DFT results

## electron-induced loss of a singly charged fluorine cation from gas-phase RuF3 leaving neutral RuF2 and 2 free electrons
PBE0-D3(BJ)//ωB97X-D3(BJ) results
remark: not checked against measurements
thermochemical threshold energy at 0 K: 20.60 eV

## clean Rh(100) surface after uptake of 20.9 O atoms/nm², removal of one surface atom as RhO2(g), 1.15 nm² cell
rev-vdW-DF2//r2SCAN+rVV10 results
remark: not checked against measurements; a rebuilt layer, which a real surface needn't reach; an upper bound; its electronic state is in doubt; r2SCAN+rVV10's magnetism here may be an artefact; this coverage is unstable against its neighbours, or a lower structure was missed
removal energy (at the easiest site found, with any ligands taken from the surface): 5.90 eV

## I⁻ formation from gaseous WOI2 by electron-induced ion-pair dissociation, leaving WOI⁺
r2SCAN-D4//ωB97X-D3(BJ) results
remark: not checked against measurements
thermochemical threshold energy at 0 K: 8.54 eV

## TMA precursor adsorbed on bare Ni(111), coverage 1.20 per nm², intact
rev-vdW-DF2 results
remark: the same calculation in r2SCAN+rVV10 missed its lab check; counts from the monomer, though the vapour can be largely dimers; at best metastable, as a reacted form is lower in r2SCAN+rVV10
adsorption energy (negative if bound): -1.49 eV

## wz-GaN with a cation-site Y concentration of 33.3%, (0001) film at +3% biaxial strain, one quasi-random Ga32Y16N48 cell
DFT-LDA results
remark: not checked against measurements
electromechanical coupling kt²: 15.7 %

## a-SiC:H (42 at.% H, Si40C44H60), reaction Si-C + NH3 → Si-NH2 + H-C of one molecule with one Si-C bond, at one 1.91 Å bond picked as typical, with the attacked Si bonded to 4 C, and the leaving C to 1 H and 3 Si at angles of 107°, 111° and 115° to the bond
r2SCAN+rVV10 results
remark: the glass is a bond-switching model; other bonds change too
zero-point correction to the reaction energy (from the free gas and the empty glass): 0.19 eV

## Br⁻ formation from gaseous GaCl2Br by electron-induced ion-pair dissociation, leaving GaCl2⁺
ωB97M-V//ωB97X-D3(BJ) results
remark: not checked against measurements
thermochemical threshold energy at 0 K: 8.36 eV

## wurtzite-type AlN with magnesium substituted on 16.7% and zirconium on 16.7% of the cation sites, (0001) film at -1% biaxial strain, one quasi-random Al32Mg8Zr8N48 cell
DFT-LDA results
remark: not checked against measurements
longitudinal sound speed along c at open circuit: 8.69 km/s

## Σ5 (310)[001] symmetric tilt grain boundary in fcc Ag, pulled along its normal at 0 K with the lateral lattice held, 40-site bicrystal 4.1 Å across at its narrowest with boundaries 13 Å apart, 450 eV cutoff, strain counted from the clean bicrystal's length, tension positive
RPBE results
remark: not fully relaxed
normal stress (at 13.5% strain): 4.1 GPa
normal stress (at 15% strain): 4.1 GPa

## V_O + N near the interface of a-Al2O3 on a-InGaZnO4, 6.4 Å into the amorphous InGaZnO4 from interface 1
HISS results
remark: one site in one model; the glass itself may hold the carrier; includes a wider rearrangement of the stack; the same calculation in HSE06 missed its lab check
transition level above valence band of amorphous InGaZnO4 (+2/-1): 2.94 eV

## amorphous MoO3 with an OH density of 4.1 nm⁻², as a model of native Mo oxide, reaction O-H* + HfI4 → O-HfI3* + HI, 1.46 nm² cell
r2SCAN+rVV10 results
remark: this method missed its lab check on barriers; one patch of a glass that a learned potential made
transition-state energy (relative to the separated reactants): -0.73 eV

## clean (111) facet of Cu, reaction AlMe2(OiPr) → C5H12AlO* + H* (by C-H scission; AlMe2(OiPr) = isopropoxodimethylaluminium) at a full inhibitor layer of acetylacetone (enol) (bound by Hacac → C5H7O2* + ½ H2; 2.7 per nm²), 1.48 nm² cell, gas at 10 Pa
transition-state theory on r2SCAN+rVV10 results
remark: not checked against measurements; the inhibitors move aside, over an unknown barrier; with estimated vibrations
log10 of the prefactor of the reaction from the adsorbed state in s⁻¹ (250 °C): 13.1
log10 of the rate constant of the reaction from the adsorbed state in s⁻¹ (250 °C): -6.8

## ZnInGaO4 (R3m), Al on Ga's site, ordered model, neutral, 1e20 defects/cm³
PBEsol (partly with r2SCAN force constants) + T-matrix and Boltzmann transport results
remark: the same calculation in r2SCAN missed its lab check; the real, disordered material conducts heat much less well
mean phonon-defect scattering rate from the mass change alone (0.5 THz): 0.0023 ns⁻¹
mean phonon-defect scattering rate from the mass change alone (1 THz): 0.034 ns⁻¹
mean phonon-defect scattering rate from the mass change alone (1.5 THz): 0.17 ns⁻¹
mean phonon-defect scattering rate from the mass change alone (2 THz): 0.48 ns⁻¹
mean phonon-defect scattering rate from the mass change alone (3 THz): 1.1 ns⁻¹
mean phonon-defect scattering rate from the mass change alone (4 THz): 4.2 ns⁻¹

## amorphous Ga-Zn-O with Ga:Zn = 2:1, Ga atom (with a share of the trapped electrons; neighbours O at 1.81, 1.93 and 1.99 Å; nearest metal Ga at 2.59 Å; 1.4 Å from the defect) at an O vacancy (charge 0; the missing O was bonded to 2 Ga and 2 Zn; nearest metals Ga at 1.4 Å, Ga at 1.6 Å, Zn at 2.1 Å, Zn at 2.6 Å and Ga at 3.4 Å)
LAK ΔSCF on r2SCAN geometries results
remark: not checked against measurements; a learned potential made the glass
core-level Ga 2p binding-energy shift (relative to its element's mean in the defect-free film): -0.36 eV

## gas-phase dissociative electron attachment e⁻ + SnMeCl3 → SnMeCl2 + Cl⁻
PBE0-D3(BJ)//ωB97X-D3(BJ) results
remark: not checked against measurements
thermochemical threshold energy at 0 K: 0.20 eV

## fragmentation of surface-bound Mo(NH3)F6 into surface-bound MoF6 and NH3 on the (001) face of beta-Mo2N terminated by molybdenum and nitrogen
harmonic transition-state theory on RPBE//rev-vdW-DF2 results
log10 of the forward rate constant in s⁻¹ (200 °C): 5.8
log10 of the forward rate constant in s⁻¹ (300 °C): 7.4
log10 of the forward rate constant in s⁻¹ (400 °C): 8.4